DFT results

Crystal, Space group, System, Functional, Computed energy gap [eV], measured
tetragonal Ag2B3AsS8, P-4, -, HSE06, 1.6, -
PbTa2O6, P-31m, -, HSE06, 3.9, -
tetragonal Mn4RbAs3, P4/mmm, -, r2SCAN+rVV10, 0.6, -
YbIrSn, P-62m, -, r2SCAN, 0.0, -
Rb5CuO2S, P4/mmm, -, HSE06, 2.4, -
tetragonal CuSrTeF, P4/nmm, -, r2SCAN+rVV10, 1.8, -
SrPdSi3, I4mm, -, PBE, 0.0, -
hexagonal K3SeS2, P-62m, -, HSE06, 1.9, -
rhombohedral PdBrCl, R-3, -, HSE06, 2.3, -
tetragonal CdKAs, P4/nmm, -, HSEsol, 0.8, -
monoclinic InCu2NaI6, C2/m, -, HSE06, 0.6, -
Co2O3, R-3c, no spin, PBE, 0.5, Co2O3 (phase not stated): band gap = 1.8 eV (approximate value)
tetragonal BeBaI4, P4/nbm, -, r2SCAN+rVV10, 3.3, -
monoclinic KInC2N4, C2/c, -, HSE06, 3.8, -
cubic BaRa2TeO6, Fm-3m, -, DD-r2SCANH with spin-orbit coupling, 6.4, -
hexagonal BeC2O, P-6m2, -, PBE, 0.0, -